{"compound": "RuCo5", "space_group": "Amm2, #38", "system": "-1.5% isotropic strain within the (100) plane", "method": "SevenNet-l3i5 (machine-learned potential)", "total energy per atom referenced to zero strain [meV per atom]": 6.584, "half-trace of the in-plane stress tensor (compression negative) [GPa]": -6.281}
{"compound": "ZrS (zirconium monosulfide)", "space_group": "P4/nmm, #129", "system": "-2.25% isotropic strain within the (001) plane", "method": "r²SCAN", "remark": "doubtful", "total energy per atom referenced to zero strain [meV per atom]": 16.09}